* a-In-Ga-O (cation ratio In:Ga = 1:2), O atom (bonded to 3 Ga; 3.80 Å from the defect) at interstitial H (charge -1; as a hydroxyl; nearest metals Ga at 2.4 Å, Ga at 2.6 Å, In at 2.7 Å, Ga at 2.9 Å and In at 2.9 Å): DFT (r2SCAN) (remark: such values missed their lab check; a learned potential made the glass; metals trap two of the electrons, and in HSE06 such forms are almost never as stable as charge +1; includes a lasting rearrangement of the glass) quadrupole coupling C_Q of ¹⁷O 4.62 MHz, field-gradient asymmetry η 0.31